- Q³ α-cristobalite SiO2(101) surface (4.9 SiOH nm⁻²), band of the umbrella of CH3 bonded to Si (3 modes per cell) at the reacting site after the step Hf-O-H* + SiMe3(NMe2) → Hf-O-SiMe3* + HNMe2 (earlier: HfCl4 binds at O-H and loses Cl as HCl, then H2O replaces the grafted group's Cl with OH, releasing HCl (three times)), 1.6 nm² per periodic cell: r2SCAN+rVV10 (remark: not checked against measurements; the product may have lower forms) IR intensity per cell with the field normal to the surface 48 km/mol